Calculated properties

According to r2SCAN, LiCo3Rh4 (P4/mmm) has an absolute value of the spin polarization at EF of 69 % and a lowest energy among non-FM spin configurations, referenced to FM of 223 meV per magnetic atom. At the r2SCAN level, CeIr3Si2 (Imma) shows an absolute value of the spin polarization at EF of 66 %. At the r2SCAN level, LaHf4Zn8 (P6/mmm) (remark: the magnetic order is undecided) shows an absolute value of the spin polarization at EF of 16 % and a lowest energy among non-FM spin configurations, referenced to FM of 4 meV per magnetic atom. According to r2SCAN, TaFeAs (Pnma) has an absolute value of the spin polarization at EF of 0.0 %.